Computed values

Calculations on Co2NbTi2W (I4/mmm, tetragonal) with HSEsol (remark: doubtful: it includes the strain energy of another functional's geometry) yield an energy of mixing from Ti3WCo2 and Nb3WCo2 in the P4/mmm structure of 107.1 meV/atom.